- Co<sub>2</sub>RhPt (P4/mmm): r²SCAN energy of formation -0.07 eV per atom
- Cu<sub>2</sub>GeO<sub>3</sub> (P6<sub>3</sub>/mmc): HSE energy of formation -1.04 eV per atom
- Ce<sub>3</sub>Ni<sub>3</sub>Sb<sub>4</sub> (I-43d): r²SCAN energy of formation -0.94 eV per atom
- Mo<sub>2</sub>SiSe<sub>2</sub>S<sub>4</sub> (P2<sub>1</sub>/c): r²SCAN energy of formation -0.81 eV per atom
- CdBeTe2 (P-42c): r2SCAN+rVV10 energy of formation -0.45 eV per atom
- Y3BiO7 (P-1): r²SCAN energy of formation -3.00 eV per atom
- NaBaCoWO<sub>6</sub> (F-43m), without spin polarization: r²SCAN energy of formation -2.22 eV per atom
- VO2(OH)·H2O (Pc): r2SCAN+D4 energy of formation -1.68 eV per atom